According to DFT-r2SCAN, La4C5 (space group Pbam) has a nearest neighbours (C–C) of 1.31 Å and a nearest neighbours (La–C) of 2.59 Å.

At the DFT-r2SCAN level, Ca28Ga11 (space group Imm2) shows a nearest neighbours (Ca–Ga) of 3.02 Å.